We ran PBEsol on a V_W⁰ center in a sheet of W2MoReS8 (36 atoms per supercell, pure elements as reference) and found that its E_f is 3.84 eV.
We ran PBE+D3 on the (010) Cd3SSeTe surface [Cm] (8.7 Å thick) and found that its ionisation energy is 5.62 eV.
When the (100) GaMgN surface [P4/nmm] (6.3 Å thick) is calculated with PBEsol, the surface energy per unit area is 1.43 J m-2.
We ran PBE on the (010) CuCo9 surface [Amm2] (6.3 Å thick) and found that its mean nearest-neighbour distance is 2.415 Å, its slab thickness d between the centres of the outermost atoms is 4.871 Å and its minimum distance between any two atoms is 2.401 Å.
We ran LDA on an atomically thin sheet of WSSe [R3m] (number of layers: 2) and found that its directionally averaged hole effective mass (harmonic mean) is 1.132 m0.
We ran LDA on the (110) chalcopyrite InAgS2 surface [I-42d] (4.2 Å thick) and found that its calculated band gap is 1.98 eV. In experiments on bulk InAgS2 (chalcopyrite, I-42d), the band gap is 1.9 eV (298 K, low-temperature form).
We ran EAM (force field) on the (100) AgCo3 surface [I4/mmm] (3.7 Å thick) and found that its surface energy per unit area is 1.55 J m-2.
When a sheet of TiZrPTe2 [C2/m] (1 layer) is calculated with PBE+D3(BJ), the work function is 4.94 eV.
We ran GFN1-xTB (tight binding) on ordered Sn0.25Si0.75 [C2/m] and found that its mean atomic volume is 24.0 Å3/atom.
When Ce substituting for Si (site 2 of 3) in Ge3Si3N8 [Pm] (1 in 6) is calculated with LDA (remark: doubtful: it includes the strain energy of another functional's geometry), the substitution energy E_sub is 2.87 eV.
When the (10-10) hcp Co surface (10.8 Å thick) is calculated with PBEsol, the work function is 3.85 eV. Measurements on Co (hcp, P63/mmc) find a work function of 5 eV.
When a Sb_W center (next to 4 Se, 2 Te and 2 W) in ordered W0.75Mo0.25SeTe [Pm] (site fraction 1/6) is calculated with r2SCAN+rVV10, the a is 6.228 Å, the cell parameter along the b axis is 3.501 Å, the unit-cell parameter c is 13.98 Å, the average nearest-neighbor distance at the 8-coordinate dopant site is 2.935 Å and the ΔV_atom/V_atom is 2.383 %.
We ran PBEsol on a Cl_Br center in Sn2RbAsBr2 [P-6m2] (site fraction 1/8) and found that its substitution energy E_sub is -0.23 eV.
We ran MACE-MPA-0 (machine-learned potential) on the (010) FeMgF4 surface [Cmmm] (13.7 Å thick) and found that its surface energy per unit area is 0.56 J m-2.
When NiCoSi4 [Imma] is calculated with LDA, the DOS within ~0.4 eV of E_F is 0.210 states/eV per atom.
We ran PW91 on the (11-20) VTl2CS surface [P-6m2] (6.8 Å thick) (remark: doubtful) and found that its net spin moment is 0.17 μ_B/atom.